Computed values

| Compound | Symmetry | Case | Method | Remark | Result |
|---|---|---|---|---|---|
| Pt₂B(0001)/AlSb(110) junction, lattice match 3 | - | - | r²SCAN+rVV10 | - | shortest distance across the interface 2.42 Å; interface dipole (ID) 1.05 eV |
| SnO₂(100) with a KMgF₃(110) overlayer | - | - | r²SCAN+rVV10 with HSE06 band edges | - | valence-band edge of the film above that of the substrate -2.29 eV; conduction-band edge of the film above that of the substrate 4.66 eV |
| SrF₂(110)/cubic GaN(110) junction | - | - | r²SCAN+rVV10 | - | interface separation energy 0.715 J m⁻²; shortest distance across the interface 1.92 Å; interface dipole (ID) -1.86 eV |
| CaCN₂(01-12)/ZnSe(100) junction | - | - | r²SCAN+rVV10 | - | interface separation energy 0.655 J m⁻²; shortest distance across the interface 2.10 Å; interface dipole (ID) -1.58 eV |
| BaO(100)/Cs₂PtC₂(11-20) junction | - | - | r²SCAN+rVV10 | - | interface separation energy 0.432 J m⁻²; shortest distance across the interface 3.07 Å; interface dipole (ID) 0.163 eV |
| Nb₃Ge(100)/Ca₄P₂O(001) junction | - | - | r²SCAN+rVV10 | - | shortest distance across the interface 2.52 Å; interface dipole (ID) 1.40 eV |
| SrO(100)/Y₂MoO₆(010) junction | - | - | r²SCAN+rVV10 | - | interface separation energy 1.04 J m⁻²; shortest distance across the interface 2.30 Å; interface dipole (ID) -2.84 eV |
| ZrTe₂(0001)/CdCl₂(0001) junction | - | - | r²SCAN+rVV10 | this method failed a lab check: work of separation | interface separation energy 0.252 J m⁻² |
| AgI(110) with a CdTe(110) overlayer | - | - | r²SCAN+rVV10 with HSE06 band edges | - | valence-band edge of the film above that of the substrate 0.330 eV; conduction-band edge of the film above that of the substrate -0.655 eV |
| TiW(110) [bcc (110)]/MgF₂(110) junction | - | - | r²SCAN+rVV10 | - | shortest distance across the interface 2.05 Å; interface dipole (ID) 0.389 eV |
| NbSe₂–ML GaS interface | - | - | r²SCAN+rVV10 with HSE06 band edges | this method failed a lab check: a barrier's change between two contacts, against spectra | n-type barrier height 2.02 eV; p-type barrier height 1.25 eV |
| HgₓZn₁₋ₓSe (x = 0.5)/AlAs₁₋ₓPₓ (x = 0.1875) heterostructure (substrate: In₀.₂₅Ga₀.₇₅As(110)) | - | - | HSE06+SOC | - | valence-band edge of the first layer above that of the second layer 0.0367 eV; calculated energy gap of the first layer 0.827 eV; calculated energy gap of the second layer 1.89 eV |
| Bi₂S₃(100) with a MoO₃(100) overlayer | - | - | r²SCAN+rVV10 with HSE06 band edges | - | valence-band edge of the film above that of the substrate -2.87 eV; conduction-band edge of the film above that of the substrate -1.29 eV |
| Rh(001) on ZrO2(001) (baddeleyite structure) | - | - | r²SCAN+rVV10 with HSE06 band edges | - | n-type barrier height 1.76 eV |
| Ni(100)/MoO₃(100) junction | - | - | r²SCAN+rVV10 | - | shortest distance across the interface 1.89 Å; interface dipole (ID) -1.45 eV |
| Co₂FeAl(100)/BaSnO₃(100) junction | - | - | r²SCAN+rVV10 | - | shortest distance across the interface 1.97 Å; interface dipole (ID) 0.201 eV |
| two-layer Ta₂Te₃ slab | - | - | r²SCAN+rVV10 | - | normal stiffness 65.0 GPa/nm; shear-mode force constant per unit area 17.2 GPa/nm; interlayer gap between outermost atomic planes 2.42 Å |
| BaSe(100)/AuBr(001) junction | - | - | r²SCAN+rVV10 | - | interface separation energy 0.260 J m⁻²; shortest distance across the interface 3.35 Å; interface dipole (ID) -0.306 eV |
| ZnP₂(001) with a MgSb₂O₆(001) overlayer | - | - | r²SCAN+rVV10 with HSE06 band edges | - | valence-band edge of the film above that of the substrate -1.70 eV; conduction-band edge of the film above that of the substrate -0.557 eV |
| SrHBr(001)/InGaZnO₄(11-20) junction | - | - | r²SCAN+rVV10 | - | interface separation energy 0.295 J m⁻²; shortest distance across the interface 2.53 Å; interface dipole (ID) 0.281 eV |
| CaGeN2 | I-42d | partner: Ag(111) | r²SCAN+rVV10 | - | r2SCAN+rVV10 work of adhesion Wad with Ag(111) 0.96 J m⁻²; ratio of work of adhesion to work of cohesion for the interface with Ag(111) (DFT, r2SCAN+rVV10) 0.41; Ag(111) interface energy σ_int from r2SCAN+rVV10 1.88 J m⁻² |
| P-3m1 MgI2(0001) on Pnma SnSe(100) | - | - | r²SCAN+rVV10 with HSE06 band edges | - | valence-band edge of the film above that of the substrate -2.02 eV; conduction-band edge of the film above that of the substrate 1.13 eV |
| monoclinic Ga₄Ti₅O₁₆ | C2/m, monoclinic | - | r²SCAN | - | mean atomic volume 10.8 A^3/atom |
| Mo(110)/ZnSiO₃(110) junction | - | - | r²SCAN+rVV10 | - | shortest distance across the interface 2.12 Å; interface dipole (ID) -0.783 eV |
| Nd₂O₃(0001)/CaMg₂As₂(0001) junction | - | - | r²SCAN+rVV10 | - | interface separation energy 1.02 J m⁻²; shortest distance across the interface 2.02 Å; interface dipole (ID) 0.210 eV |
| Ti₂AlN(0001) contact to MgO(100), lattice match 2 | - | - | r²SCAN+rVV10 with HSE06 band edges | this method failed a lab check: a barrier's change between two metals on one substrate | n-type barrier height 2.64 eV; p-type barrier height 4.05 eV |
| NaCl(100)/Rb₂PtS₂(001) junction | - | - | r²SCAN+rVV10 | - | interface separation energy 0.207 J m⁻²; shortest distance across the interface 3.10 Å; interface dipole (ID) 0.442 eV |
| F-43m InSb(111)A on P-3m1 CaMg2Bi2(0001) | - | - | r²SCAN+rVV10 | - | interface separation energy 0.866 J m⁻²; shortest distance across the interface 2.86 Å |
| Fm-3m Cu(100) on Fd-3m Y2Ti2O7(100) | - | - | r²SCAN+rVV10 | this method failed a lab check: work of separation | interface separation energy 0.872 J m⁻² |
| Li(110)/Mo₂N(101) junction | - | - | r²SCAN+rVV10 | - | interface separation energy 2.67 J m⁻²; shortest distance across the interface 1.90 Å; work function of the film minus that of the substrate -0.688 eV |
| trigonal La₂O₃(0001) with a hexagonal BN(0001) overlayer | - | - | r²SCAN+rVV10 with HSE06 band edges | - | valence-band edge of the film above that of the substrate 0.104 eV; conduction-band edge of the film above that of the substrate 0.347 eV |
| Pm-3m KMgF3(100) on P-43m Cu3TaSe4(100) | - | - | r²SCAN+rVV10 | - | shortest distance across the interface 1.91 Å |